* MoW3Se6Te2, two-dimensional structure, uniaxial ΔL/L0 = +2% along the in-plane direction orthogonal to a shortest lattice vector: r2SCAN (remark: doubtful) ionization potential 4.97 eV
* ordered In0.5Ga0.5Se, two-dimensional structure: PBEsol (remark: doubtful) ionization potential 6.07 eV